At the HSEsol level, the (Mg_Si–Li_i) defect complex in low quartz (SiO2) (lowest-energy configuration for each charge state) (remark: the supercell may bias an open shell's anisotropy; not checked against measurements) shows a dE_f/dε for biaxial strain in the (001) plane, tension positive, q = 0 of -112 meV/%, a dE_f/dε for uniaxial stress ∥ [100] (ε > 0 in tension, q = 0, min. over orientations) of -75 meV/% and a strain sensitivity of the defect formation energy under [100] uniaxial tensile stress, signed maximum over orientations (q = 0) of -2 meV/%.
At the DD-r2SCAN level, the (Ga_Al–O_i) defect complex in alpha-Al2O3 (lowest-energy configuration for each charge state) (remark: the supercell may bias an open shell's anisotropy; not checked against measurements) shows a rate of change of the formation energy with equibiaxial tensile strain in (001), charge +1, Fermi level at the top of the valence band of -270 meV/%, a lowest slope of formation energy vs. tensile strain among defect orientations, uniaxial stress along [100], charge +1, Fermi level at the valence band maximum of -146 meV/% and a formation energy change per unit tensile strain under [100] uniaxial stress, highest value over orientations, q = +1, E_F at the valence band maximum of -67 meV/%.
At the DD-r2SCAN level, the (Mg_Si–Si_N) defect complex in β-Si3N4 (P63/m) (lowest-energy configuration for each charge state) (remark: the supercell may bias an open shell's anisotropy; not checked against measurements) shows a dE_f/dε for biaxial strain in the (001) plane, tension positive, q = 0 of -364 meV/%, a dE_f/dε for uniaxial stress ∥ [100] (ε > 0 in tension, q = 0, min. over orientations) of -178 meV/% and a strain sensitivity of the defect formation energy under [100] uniaxial tensile stress, signed maximum over orientations (q = 0) of -65 meV/%.
According to DD-r2SCAN, Al on Mg's site next to a vacancy of Mg in MgO (Fm-3m) (in its lowest form at each charge) (remark: the supercell may bias an open shell's anisotropy; not checked against measurements) has a (dE_f/dε_∥)_min over orientations, (001) biaxial strain, tension positive, q = +1, E_F = E_VBM of -8 meV/%, a (dE_f/dε_∥)_max over orientations, (001) biaxial strain, tension positive, q = +1, E_F = E_VBM of 41 meV/%, a lowest slope of formation energy vs. tensile strain among defect orientations, uniaxial stress along [110], charge +1, Fermi level at the valence band maximum of -16 meV/% and a formation energy change per unit tensile strain under [110] uniaxial stress, highest value over orientations, q = +1, E_F at the valence band maximum of 19 meV/%.
According to DD-r2SCAN, C on O's site next to Mg on Zr's site in monoclinic ZrO2 (P21/c) (in its lowest form at each charge) (remark: the supercell may bias an open shell's anisotropy; not checked against measurements) has a dE_f/dε for biaxial strain in the (001) plane, tension positive, q = 0 of 4 meV/% and a dE_f/dε (uniaxial stress ∥ [100], tensile ε > 0, q = 0) of -79 meV/%.
According to HSE06, the (Mg_In–Sn_In) defect complex in bixbyite In2O3 (lowest-energy configuration for each charge state) (remark: the supercell may bias an open shell's anisotropy; not checked against measurements) has a (dE_f/dε_∥)_min over orientations, (001) biaxial strain, tension positive, q = +1, E_F = E_VBM of 41 meV/%, a (dE_f/dε_∥)_max over orientations, (001) biaxial strain, tension positive, q = +1, E_F = E_VBM of 107 meV/%, a lowest slope of formation energy vs. tensile strain among defect orientations, uniaxial stress along [110], charge +1, Fermi level at the valence band maximum of -6 meV/% and a formation energy change per unit tensile strain under [110] uniaxial stress, highest value over orientations, q = +1, E_F at the valence band maximum of 62 meV/%.
According to DD-r2SCAN, the (Al_Hf–W_Hf) defect complex in monoclinic HfO2 (P21/c) (lowest-energy configuration for each charge state) (remark: the supercell may bias an open shell's anisotropy; not checked against measurements) has a dE_f/dε for biaxial strain in the (001) plane, tension positive, q = 0 of 304 meV/% and a dE_f/dε (uniaxial stress ∥ [100], tensile ε > 0, q = 0) of 51 meV/%.
At the DD-r2SCAN level, the (Nb_Sn–Zn_Sn) defect complex in rutile SnO2 (P42/mnm) (lowest-energy configuration for each charge state) (remark: the supercell may bias an open shell's anisotropy; not checked against measurements) shows a dE_f/dε for biaxial strain in the (001) plane, tension positive, q = 0 of -45 meV/% and a dE_f/dε (uniaxial stress ∥ [100], tensile ε > 0, q = 0) of -9 meV/%.